{"compound": "cubic FeIr3", "space_group": "Pm-3m", "system": "(111) facet, d_slab = 8.7 Å", "method": "PBEsol", "remark": "doubtful", "average nearest-neighbour interatomic distance [Å]": 2.569, "film thickness (nucleus to nucleus) [Å]": 6.413, "minimum interatomic distance [Å]": 2.553}
{"compound": "trigonal TiMoC", "space_group": "P3m1", "system": "(11-20) facet, d_slab = 4.5 Å", "method": "PBE", "average nearest-neighbour interatomic distance [Å]": 2.040, "film thickness (nucleus to nucleus) [Å]": 2.996, "minimum interatomic distance [Å]": 2.006}
{"compound": "AuSb2", "space_group": "Pa-3", "system": "(001) surface, 6.8 Å film", "method": "PBE", "average nearest-neighbour interatomic distance [Å]": 2.752, "minimum interatomic distance [Å]": 2.749}
{"compound": "fluorite-type NiSi2", "system": "(111) facet, d_slab = 9.3 Å", "method": "PBEsol", "average nearest-neighbour interatomic distance [Å]": 2.306, "film thickness (nucleus to nucleus) [Å]": 7.513, "minimum interatomic distance [Å]": 2.295}
{"compound": "trigonal MnFe2Co", "space_group": "P3m1", "system": "(11-20) facet, d_slab = 6.1 Å", "method": "PBEsol", "remark": "doubtful", "average nearest-neighbour interatomic distance [Å]": 2.316, "film thickness (nucleus to nucleus) [Å]": 4.672, "minimum interatomic distance [Å]": 2.286}
{"compound": "orthorhombic HfZrN", "space_group": "Cmmm", "system": "(010) facet, d_slab = 7.7 Å", "method": "PBE", "average nearest-neighbour interatomic distance [Å]": 2.221, "film thickness (nucleus to nucleus) [Å]": 6.620, "minimum interatomic distance [Å]": 2.195}
{"compound": "NiCdZnSn", "space_group": "P3m1", "system": "(11-20) surface, 4.2 Å film", "method": "PBEsol", "average nearest-neighbour interatomic distance [Å]": 2.476, "film thickness (nucleus to nucleus) [Å]": 2.388, "minimum interatomic distance [Å]": 2.416}
{"compound": "monoclinic ordered MoS1.5Te0.5", "space_group": "P2_1/m", "system": "2D slab, N = 2 layers", "method": "PBE+D3(BJ)", "average nearest-neighbour interatomic distance [Å]": 2.450, "distance between the outermost atomic planes [Å]": 9.965, "average layer spacing d_avg [Å]": 6.696}
{"compound": "orthorhombic Ta2NbC3", "space_group": "Immm", "system": "(001) facet, d_slab = 4.8 Å", "method": "PBE", "average nearest-neighbour interatomic distance [Å]": 2.186, "film thickness (nucleus to nucleus) [Å]": 3.200, "minimum interatomic distance [Å]": 2.127}
{"compound": "monoclinic Cd2SbPS6", "space_group": "Cm", "system": "2D slab, N = 2 layers", "method": "PBE+D3(BJ)", "average nearest-neighbour interatomic distance [Å]": 2.301, "distance between the outermost atomic planes [Å]": 10.12, "average layer spacing d_avg [Å]": 6.582}
{"compound": "orthorhombic BaCO3", "space_group": "Pnma", "system": "(001) facet, d_slab = 4.4 Å", "method": "LDA", "average nearest-neighbour interatomic distance [Å]": 1.551, "film thickness (nucleus to nucleus) [Å]": 3.833, "minimum interatomic distance [Å]": 1.288}
{"compound": "rhombohedral RhCo", "space_group": "R-3m", "system": "(10-11) facet, d_slab = 9.0 Å", "method": "PBEsol", "average nearest-neighbour interatomic distance [Å]": 2.457, "film thickness (nucleus to nucleus) [Å]": 8.286, "minimum interatomic distance [Å]": 2.392}